Computed values

| Formula | Space group | Case | Method | Remark | Result |
|---|---|---|---|---|---|
| Mn2Ga2Se5 | - | sheet | PBEsol+DMFT | not the ground state | largest lasting magnetic moment of any d shell in the paramagnetic regime 4.476 Bohr magnetons; maximum instantaneous local moment of a d shell 4.521 Bohr magnetons |
| tetragonal TaNbRu$_2$Co$_2$Al$_2$ | P$\bar{4}$m2, no. 115 | superlattice with a 1 + 1 repeat | PBEsol+DMFT | - | largest lasting magnetic moment of any d shell in the paramagnetic regime 0.595 Bohr magnetons; maximum instantaneous local moment of a d shell 1.683 Bohr magnetons; quasiparticle mass renormalization 1.786 |
| trigonal TiMoS$_2$Te$_2$ | P3m1, no. 156 | - | PBEsol+DMFT | - | largest lasting magnetic moment of any d shell in the paramagnetic regime 0.174 Bohr magnetons; maximum instantaneous local moment of a d shell 1.779 Bohr magnetons; quasiparticle mass renormalization 1.151 |
| inverse Heusler Fe2CoSi | F-43m | - | PBEsol+DMFT | - | largest lasting magnetic moment of any d shell in the paramagnetic regime 2.432 Bohr magnetons; maximum instantaneous local moment of a d shell 2.668 Bohr magnetons |
| CoAgCu4 | C2/m | 2 + 2 superlattice | PBEsol+DMFT | - | largest lasting magnetic moment of any d shell in the paramagnetic regime 1.102 Bohr magnetons; maximum instantaneous local moment of a d shell 1.651 Bohr magnetons; quasiparticle mass renormalization 2.701 |
| cubic LaMn$_2$ | Fd$\bar{3}$m, no. 227 | - | PBEsol+DMFT | not the ground state | largest lasting magnetic moment of any d shell in the paramagnetic regime 2.384 Bohr magnetons; maximum instantaneous local moment of a d shell 2.955 Bohr magnetons |
| orthorhombic FePtMn$_2$Co$_2$Ni$_2$ | Amm2, no. 38 | superlattice with a 1 + 1 repeat | PBEsol+DMFT | - | largest lasting magnetic moment of any d shell in the paramagnetic regime 3.005 Bohr magnetons; maximum instantaneous local moment of a d shell 3.326 Bohr magnetons |
| rhombohedral Mg$_2$CoZn$_3$ | R$\bar{3}$m, no. 166 | - | PBEsol+DMFT | - | largest lasting magnetic moment of any d shell in the paramagnetic regime 0.214 Bohr magnetons; maximum instantaneous local moment of a d shell 1.328 Bohr magnetons; quasiparticle mass renormalization 1.357 |
| CoSi | Pnma | - | PBEsol+DMFT | - | largest lasting magnetic moment of any d shell in the paramagnetic regime 0.177 Bohr magnetons; maximum instantaneous local moment of a d shell 1.336 Bohr magnetons; quasiparticle mass renormalization 1.424 |
| monoclinic Sc$_4$Fe$_4$Si$_3$Ge | Pm, no. 6 | - | PBEsol+DMFT | - | largest lasting magnetic moment of any d shell in the paramagnetic regime 0.539 Bohr magnetons; maximum instantaneous local moment of a d shell 1.797 Bohr magnetons; quasiparticle mass renormalization 1.385 |
| cubic HfNi$_4$Ag | F$\bar{4}$3m, no. 216 | - | PBEsol+DMFT | - | largest lasting magnetic moment of any d shell in the paramagnetic regime 0.107 Bohr magnetons; maximum instantaneous local moment of a d shell 1.015 Bohr magnetons; quasiparticle mass renormalization 1.533 |
| WMoAsPBr2 | P3m1 | 2 + 2 superlattice | PBEsol+DMFT | - | largest lasting magnetic moment of any d shell in the paramagnetic regime 0.054 Bohr magnetons; maximum instantaneous local moment of a d shell 1.720 Bohr magnetons; quasiparticle mass renormalization 1.054 |
| vanadium dioxide(R) | - | - | PBEsol+DMFT | - | largest lasting magnetic moment of any d shell in the paramagnetic regime 0.637 Bohr magnetons; maximum instantaneous local moment of a d shell 1.573 Bohr magnetons; quasiparticle mass renormalization 1.984 |
| tetragonal TaCo$_3$ | I4/mmm, no. 139 | - | PBEsol+DMFT | - | largest lasting magnetic moment of any d shell in the paramagnetic regime 0.306 Bohr magnetons; maximum instantaneous local moment of a d shell 1.460 Bohr magnetons; quasiparticle mass renormalization 1.525 |
| orthorhombic WRh$_2$ | Cmcm, no. 63 | - | PBEsol+DMFT | - | largest lasting magnetic moment of any d shell in the paramagnetic regime 0.046 Bohr magnetons; maximum instantaneous local moment of a d shell 1.273 Bohr magnetons; quasiparticle mass renormalization 1.092 |
| cubic BaSrFeRuO$_6$ | F$\bar{4}$3m, no. 216 | superlattice with a 1 + 1 repeat | PBEsol+DMFT | not the ground state | largest lasting magnetic moment of any d shell in the paramagnetic regime 4.617 Bohr magnetons; maximum instantaneous local moment of a d shell 4.655 Bohr magnetons |
| rhombohedral Ir$_3$Rh$_3$Sn$_2$ | R$\bar{3}$m, no. 166 | superlattice with a 1 + 1 repeat | PBEsol+DMFT | - | largest lasting magnetic moment of any d shell in the paramagnetic regime 0.073 Bohr magnetons; maximum instantaneous local moment of a d shell 1.226 Bohr magnetons; quasiparticle mass renormalization 1.065 |
| MnCrS4 | P-6m2 | 1 + 1 superlattice | PBEsol+DMFT | - | largest lasting magnetic moment of any d shell in the paramagnetic regime 1.344 Bohr magnetons; maximum instantaneous local moment of a d shell 2.257 Bohr magnetons; quasiparticle mass renormalization 2.936 |
| tetragonal LaCo$_2$BC | I4mm, no. 107 | - | PBEsol+DMFT | - | largest lasting magnetic moment of any d shell in the paramagnetic regime 0.059 Bohr magnetons; maximum instantaneous local moment of a d shell 1.430 Bohr magnetons; quasiparticle mass renormalization 1.130 |
| PtCo3 | Pm-3m | - | PBEsol+DMFT | - | largest lasting magnetic moment of any d shell in the paramagnetic regime 0.900 Bohr magnetons; maximum instantaneous local moment of a d shell 1.669 Bohr magnetons; quasiparticle mass renormalization 2.356 |
| MnCo3Al2Ga2 | P4/mmm | 4 + 4 superlattice | PBEsol+DMFT | - | largest lasting magnetic moment of any d shell in the paramagnetic regime 2.155 Bohr magnetons; maximum instantaneous local moment of a d shell 2.710 Bohr magnetons |
| Ti2SnC MAX phase | P63/mmc | - | PBEsol+DMFT | - | largest lasting magnetic moment of any d shell in the paramagnetic regime 0.064 Bohr magnetons; maximum instantaneous local moment of a d shell 1.573 Bohr magnetons; quasiparticle mass renormalization 1.113 |
| orthorhombic W$_2$Co$_5$Ir$_5$ | Pmma, no. 51 | superlattice with a 2 + 2 repeat | PBEsol+DMFT | - | largest lasting magnetic moment of any d shell in the paramagnetic regime 0.403 Bohr magnetons; maximum instantaneous local moment of a d shell 1.521 Bohr magnetons; quasiparticle mass renormalization 1.504 |
| tetragonal Fe$_2$Co$_2$Al$_3$Si | P4mm, no. 99 | superlattice with a 2 + 2 repeat | PBEsol+DMFT | - | largest lasting magnetic moment of any d shell in the paramagnetic regime 0.437 Bohr magnetons; maximum instantaneous local moment of a d shell 1.658 Bohr magnetons; quasiparticle mass renormalization 1.473 |
| trigonal HfVSe$_4$ | P$\bar{3}$m1, no. 164 | - | PBEsol+DMFT | - | largest lasting magnetic moment of any d shell in the paramagnetic regime 1.098 Bohr magnetons; maximum instantaneous local moment of a d shell 2.039 Bohr magnetons; quasiparticle mass renormalization 2.017 |
| tetragonal Gd$_2$MoO$_2$ | I4/mmm, no. 139 | - | PBEsol+DMFT | - | largest lasting magnetic moment of any d shell in the paramagnetic regime 4.086 Bohr magnetons; maximum instantaneous local moment of a d shell 4.198 Bohr magnetons |
| tetragonal Fe$_2$CoGa$_4$ | I4/mmm, no. 139 | - | PBEsol+DMFT | - | largest lasting magnetic moment of any d shell in the paramagnetic regime 0.347 Bohr magnetons; maximum instantaneous local moment of a d shell 1.739 Bohr magnetons; quasiparticle mass renormalization 1.469 |
| NbGa | I41/amd | - | PBEsol+DMFT | - | largest lasting magnetic moment of any d shell in the paramagnetic regime 0.063 Bohr magnetons; maximum instantaneous local moment of a d shell 1.736 Bohr magnetons; quasiparticle mass renormalization 1.112 |
| orthorhombic chromium monoboride | - | - | PBEsol+DMFT | - | largest lasting magnetic moment of any d shell in the paramagnetic regime 0.216 Bohr magnetons; maximum instantaneous local moment of a d shell 1.873 Bohr magnetons; quasiparticle mass renormalization 1.258 |
| cubic Ni$_6$MnBi | Fm$\bar{3}$m, no. 225 | superlattice with a 1 + 1 repeat | PBEsol+DMFT | - | largest lasting magnetic moment of any d shell in the paramagnetic regime 3.698 Bohr magnetons; maximum instantaneous local moment of a d shell 3.824 Bohr magnetons |
| hexagonal Ti$_2$ZnN | P6$_3$/mmc, no. 194 | - | PBEsol+DMFT | - | largest lasting magnetic moment of any d shell in the paramagnetic regime 0.109 Bohr magnetons; maximum instantaneous local moment of a d shell 1.576 Bohr magnetons; quasiparticle mass renormalization 1.187 |
| monoclinic HfTiCSi | Pm, no. 6 | - | PBEsol+DMFT | - | largest lasting magnetic moment of any d shell in the paramagnetic regime 0.076 Bohr magnetons; maximum instantaneous local moment of a d shell 1.568 Bohr magnetons; quasiparticle mass renormalization 1.070 |